Simulation summary

formula & symmetry & system & theory & remark & result \\
\hline
orthorhombic platinum silicide & - & Nb$_{Si}$, 1 out of 16 & AM05 & doubtful: it includes the strain energy of another functional's geometry & substitution energy E$_{sub}$ 1.90 eV \\
alpha-thorium(IV) chloride(001) surface & - & film thickness 12.8 Å & PET-OMat-S (machine-learned potential) & - & E$_{surf}$ 0.14 J/m² \\
Li$_{2}$PdTeO$_{6}$ & R3, no. 146 & V$_{Pd}^{×}$, 40-atom supercell, referenced to the pure elements & SevenNet-0 (machine-learned potential) & - & formation energy 4.54 eV \\
Pd5CuAl6 & P2/m & - & MVS & - & electronic DOS in a window of about ±0.4 eV centered on the Fermi energy 0.253 states/eV per atom \\
AuCu$_{3}$ & P6$_{3}$/mmc, no. 194 & Li$_{Cu}$, 1 out of 18 & DFT (PBEsol) & - & substitution energy E$_{sub}$ -0.60 eV \\
HfCu$_{2}$Si$_{2}$ & I4/mmm, no. 139 & - & DFT (r2SCAN) & - & electronic DOS in a window of about ±0.4 eV centered on the Fermi energy 0.255 states/eV per atom \\
Cd3Ga2HfO8 & P1 & Cu substituting for Cd (site 3 of 3), 1 in 6 & hybrid DFT (HSE06) & - & substitution energy E$_{sub}$ 1.00 eV \\
Au$_{8}$Sn$_{2}$SiGeSb$_{4}$ & C2/m, no. 12 & - & HISS & - & electronic DOS in a window of about ±0.4 eV centered on the Fermi energy 0.358 states/eV per atom \\